Simulation summary

| Crystal | Space group | System | Method | Lowest zone-center optical phonon frequency (negative if imaginary) [cm^-1] |
|---|---|---|---|---|
| ordered Ga0.4Al0.6Sb0.2As0.8 | No. 119 | - | GFN1-xTB (tight binding) | -27.08 |
| Ga5BP6 | No. 8 | - | PET-MAD-S 1.6 (machine-learned potential) | 91.32 |
| cadmium metagermanate | No. 167 | +2% biaxial strain in the (0001) plane, other dimensions held | PBEsol | 43.06 |
| MgCu4O5 | No. 119 | - | PET-OMat-S (machine-learned potential) | 66.18 |
| manganese distannide | No. 140 | - | CHGNet 0.3.0 (machine-learned potential) | 54.50 |
| ordered W0.5Mo0.5SSe | No. 156 | +1% biaxial strain in the (0001) plane | PBE+D3(BJ) | 18.57 |
| niccolite (nickel monoarsenide) | - | -2% biaxial strain in the (0001) plane | PBE | 142.0 |
| Zr5SnN6 | No. 12 | - | PET-OMat-S (machine-learned potential) | 86.81 |